Computed values

Formula  Space group  System  Theory  Remark  Substitution energy [eV]
orthorhombic Hg2AgBS4  Pmn21  In replacing Hg, 1 in 8  DFT-PBEsol  -  0.07
Co3Ni3Si4  Pmm2  Pd substituting for Ni (next to 2 Co, 3 Ni and 6 Si), 1 in 12  r²SCAN+rVV10  doubtful: it includes the strain energy of another functional's geometry  0.25